First-principles data

Formula & Symmetry & Functional & Result \\
\hline
AlNb3Ta2 & #65 & r²SCAN & nearest-neighbour bond length d(Ta–Nb) 2.80 Å; nearest-neighbour bond length d(Nb–Al) 2.84 Å \\
FeBaN2 & #15 & r²SCAN & nearest-neighbour bond length d(Fe–N) 1.82 Å; nearest-neighbour bond length d(Ba–N) 2.90 Å \\
RbNi(CN)2Br & I4/mmm & r²SCAN & nearest-neighbour bond length d(C–N) 1.16 Å; nearest-neighbour bond length d(Ni–C) 1.83 Å; nearest-neighbour bond length d(Ni–N) 2.01 Å; nearest-neighbour bond length d(Ni–Br) 2.63 Å; nearest-neighbour bond length d(Rb–Br) 3.54 Å \\
Co2CaO4 & #62 & r2SCAN+U & nearest-neighbour bond length d(Co–O) 1.90 Å; nearest-neighbour bond length d(Ca–O) 2.32 Å \\
Pd2CaSr4 & #46 & r²SCAN & nearest-neighbour bond length d(Sr–Pd) 2.98 Å; nearest-neighbour bond length d(Ca–Pd) 3.03 Å \\
MoHoC2 & #62 & r²SCAN & nearest-neighbour bond length d(Mo–C) 2.01 Å; nearest-neighbour bond length d(Ho–C) 2.44 Å \\
PtNiSbO6 & #102 & r2SCAN+U & nearest-neighbour bond length d(Pt–O) 1.96 Å; nearest-neighbour bond length d(Sb–O) 1.99 Å; nearest-neighbour bond length d(Ni–O) 2.00 Å \\
Ga2Co3Ge2 & #71 & r²SCAN & nearest-neighbour bond length d(Co–Ge) 2.37 Å; nearest-neighbour bond length d(Co–Ga) 2.42 Å \\
Sc6Cu7Zn16 & Fm-3m & r²SCAN & nearest-neighbour bond length d(Cu–Zn) 2.45 Å; nearest-neighbour bond length d(Sc–Zn) 2.90 Å \\
Au11Ba & #141 & r²SCAN & distance between nearest gold atoms 2.74 Å; nearest-neighbour bond length d(Ba–Au) 3.57 Å \\
Ra3As2O8 & #166 & r²SCAN & nearest-neighbour bond length d(As–O) 1.69 Å; nearest-neighbour bond length d(Ra–O) 2.69 Å \\
BaGaB4O8(OH)·H2O & #2 & r²SCAN & nearest-neighbour bond length d(H–O) 0.96 Å; nearest-neighbour bond length d(B–O) 1.35 Å; nearest-neighbour bond length d(Ga–O) 1.86 Å; nearest-neighbour bond length d(Ba–O) 2.70 Å \\
La6Pd2Au & Immm & r²SCAN & distance between nearest palladium atoms 2.85 Å; nearest-neighbour bond length d(La–Pd) 2.87 Å; nearest-neighbour bond length d(La–Au) 3.19 Å \\
Rb2Cu(CO3)2 & C2/m & r2SCAN+U & nearest-neighbour bond length d(C–O) 1.25 Å; nearest-neighbour bond length d(Cu–O) 1.95 Å; nearest-neighbour bond length d(Rb–O) 2.85 Å \\
AuNaH2 & #166 & r²SCAN & nearest-neighbour bond length d(Au–H) 1.63 Å; nearest-neighbour bond length d(Na–H) 2.28 Å \\
Na2OsF6 & P-31m & r²SCAN & nearest-neighbour bond length d(Os–F) 1.95 Å; nearest-neighbour bond length d(Na–F) 2.28 Å \\
RuY2La & #62 & r²SCAN & nearest-neighbour bond length d(La–Ru) 2.50 Å; nearest-neighbour bond length d(Y–Ru) 2.92 Å \\
Hf3Mn8Ga & P3m1 & r²SCAN & distance between nearest manganese atoms 2.48 Å; nearest-neighbour bond length d(Mn–Ga) 2.88 Å; nearest-neighbour bond length d(Hf–Mn) 2.91 Å \\
In2MgGeO6 & #146 & r²SCAN & nearest-neighbour bond length d(Ge–O) 1.89 Å; nearest-neighbour bond length d(Mg–O) 2.02 Å; nearest-neighbour bond length d(In–O) 2.10 Å \\
Ir2Pt & P-3m1 & r²SCAN & distance between nearest iridium atoms 2.66 Å; distance between nearest platinum atoms 2.74 Å \\
SnCa & #63 & r²SCAN & distance between nearest tin atoms 2.93 Å; nearest-neighbour bond length d(Ca–Sn) 3.25 Å \\
LaYGe2 & Pmc21 & r²SCAN & distance between nearest germanium atoms 2.67 Å; nearest-neighbour bond length d(La–Ge) 3.06 Å; nearest-neighbour bond length d(Y–Ge) 3.07 Å \\
Zn2MgSr3 & #123 & r²SCAN & nearest-neighbour bond length d(Sr–Zn) 3.34 Å; nearest-neighbour bond length d(Sr–Mg) 3.64 Å \\
Pt7BiSb2 & I4/mmm & r²SCAN & nearest-neighbour bond length d(Pt–Sb) 2.67 Å; nearest-neighbour bond length d(Pt–Bi) 2.81 Å \\